Computed values

## huntite CaMg3(CO3)4, Mg-on-Ca antisite, at the defect's most favorable μ limit
r2SCAN with HSE06 band edges results
remark: further charges may be stable
formation energy with Fermi level in mid gap: 0.74 eV

## CeMgNi4 (F-43m), neutral vacancy on the Mg sublattice, magnesium chemical potential at its upper limit
r2SCAN meta-GGA results
unrelaxed formation energy: 1.69 eV
change of net moment: 0.0 μB

## zeta-Fe2N-type ditungsten carbide, Pt as a dilute alloying solute
r2SCAN meta-GGA results
remark: it replaces W; with a chemical potential of 0.0 eV for the replaced atom
heat of solution from its element: 1.58 eV

## ScPdGe (P-62m), Ge–Pd antisite pair, charge: 0
r2SCAN meta-GGA results
energy to exchange two nearby atoms: 1.48 eV

## ZnIrF6 (R-3), (01-12) facet, top layer F, then 2 F, from the bulk band edges
r2SCAN meta-GGA results
electron affinity: 7.19 eV

## LiVO2(TeO3) (P2_12_12_1), Te-on-Li antisite, at the defect's most favorable μ limit
r2SCAN with HSE06 band edges results
formation energy with Fermi level in mid gap: 0.38 eV

## ScNiAl2 (Cmcm), (021) facet, top layer Sc, then Al
r2SCAN meta-GGA results
surface energy: 1.83 J/m²

## paramontroseite vanadium dioxide (Pnma), O diffusion via vacancies, path: the easiest
r2SCAN+U on a learned potential's paths results
migration barrier: 0.30 eV

## bulk 2H-molybdenum disulfide, C_i migration, neutral
HSE06 hybrid DFT results
remark: this method missed its lab check
migration barrier (within the (0 0 1) plane): 2.11 eV

## SrCuScSe3 (P21/m), F on Se's site, site 2e at 0.55 0.25 0.84, in the growth that favours it most
r2SCAN with HSE06 band edges results
formation energy with Fermi level at valence band top (charge +1): 1.04 eV
formation energy with Fermi level at valence band top (charge 0): 2.31 eV

## double perovskite NaCa2IO6, (001) facet, top layer Ca, then O, from the bulk band edges
HSE06 hybrid DFT results
ionization potential: 5.63 eV

## scheelite calcium tungstate, electron self-trapping
r2SCAN meta-GGA results
trapping energy: 0.82 eV
level below conduction band: 1.87 eV
distortion energy: 1.05 eV
hopping barrier: 0.31 eV

## HgCdS2 (Pna21), S vacancy, site 4a at 0.08 0.62 0.63
DD-RSH-CAM results
remark: further charges may be stable
transition level above valence band (+2/0): 1.18 eV
transition level below conduction band (+2/0): 0.52 eV

## YMg11Pd (C2/m), (010) facet, top layer a half layer of Mg, then 2 Mg and 2 Mg
r2SCAN meta-GGA results
work function: 3.44 eV

## zinc-blende Si0.5Ge0.5 (F-43m), C atom occupying a Si lattice site adjacent to a P atom occupying a Ge lattice site, ordered alloy structure
HSE06 hybrid DFT results
remark: C_Si–P_Ge(0) can rearrange into a lower defect; C_Si–P_Ge(-1) can rearrange into a lower defect
transition level above valence band (0/-1): 0.93 eV
transition level below conduction band (0/-1): 0.16 eV

## Gd2HfO5 (Cmcm), (001) facet, top layer Gd, then O
r2SCAN meta-GGA results
surface energy: 1.35 J/m²

## Mg2CrIr5B2 (P4/mbm), (100) surface, ending in B over Ir and, on the other side, ending in Mg over Ir
r2SCAN meta-GGA results
mean surface energy: 2.36 J/m²
mean tensile surface stress averaged over directions: 0.8 N/m

## Sc0.1In0.9NbO4 (P2/c), random alloy
HSE06 hybrid DFT results
gaps to the conduction edge at other points (near k = (0.44, 0, 0.47)): 5.30 eV

## Ba2NdBiO6 (C2/m), (100) facet, top layer O, then 2 Ba, from the bulk band edges
HSE06 hybrid DFT results
remark: 4f levels left out
electron affinity: 1.66 eV

## SbAsTeSe2 (R3m), vacancy on the Sb sublattice
HSE06 hybrid DFT results
transition level above valence band (0/-1): 0.00 eV
transition level below conduction band (0/-1): 0.48 eV
transition level above valence band (-1/-2): 0.00 eV
transition level below conduction band (-1/-2): 0.48 eV
transition level above valence band (-2/-3): 0.00 eV
transition level below conduction band (-2/-3): 0.48 eV

## CaAs2 (P2_1/m), (10-2) facet, top layer As, then Ca, As and As
r2SCAN meta-GGA results
surface energy: 0.54 J/m²

## Ag2TeS3 (Cc), self-trapped hole
r2SCAN meta-GGA results
remark: no self-trapped carrier was found
trapping energy: 0.00 eV

## Sr2Ag2NiO2Se2 (I4/mmm)
r2SCAN meta-GGA results
energy of formation: -1.50 eV per atom

## alpha-silver aluminate, (01-15) facet, top layer a half layer of Ag, then O, from the bulk band edges
HSE06 hybrid DFT results
electron affinity: 2.36 eV